{"formula": "amorphous SiO₂ with 4.1×10¹⁴ OH/cm²", "case": "bis(tert-butylimido)bis(dimethylamido)molybdenum adsorbed on a full inhibitor layer of trimethoxy(propyl)silane (bound by Si(nPr)(OMe)3 + H* → SiC5H13O2* + CH4O; 2.8 per nm²), less one molecule per cell,, simulation cell cross-section 1.45 nm²", "xc": "r²SCAN+rVV10", "remark": "one patch of a glass that a learned potential made; the slab has a lower form", "d_min(H_molecule–O_inhibitor) [Å]": 2.38, "height of the precursor's Mo relative to the undisturbed layer's topmost non-H atom [Å]": 0.1, "net Bader charge on the adsorbed molecule [e]": 0.03}
{"formula": "bare Ru(0001)", "case": "dichlorobis(cyclopentadienyl)hafnium adsorbed on a full inhibitor layer of acetylacetone (enol) (bound by Hacac → C5H7O2* + ½ H2; 2.5 per nm²), 1.57 nm² cell", "xc": "r²SCAN+rVV10", "d_min(H_molecule–O_inhibitor) [Å]": 2.25, "height of the precursor's Hf relative to the undisturbed layer's topmost non-H atom [Å]": 0.4, "net Bader charge on the adsorbed molecule [e]": -0.01}
{"formula": "bare W(110) slab", "case": "(cyclopentadienyl)tris(dimethylamido)hafnium adsorbed on a full inhibitor layer of methanesulfonic acid (bound by MeSO3H → CH3SO3* + ½ H2; 6.1 per nm²), less one molecule per cell,, simulation cell cross-section 1.48 nm²", "xc": "r²SCAN+rVV10", "d_min(H_molecule–O_inhibitor) [Å]": 2.30, "height of the precursor's Hf relative to the undisturbed layer's topmost non-H atom [Å]": 3.5, "net Bader charge on the adsorbed molecule [e]": 0.03}